First-principles data

## a single Cu adatom on Cu(100) with Zn in a quarter of its top layer
RPBE results
remark: not checked against measurements; the added element's arrangement is assumed
hopping diffusion barrier in the easiest direction: 0.483 eV
barrier for exchange with a surface atom: 0.590 eV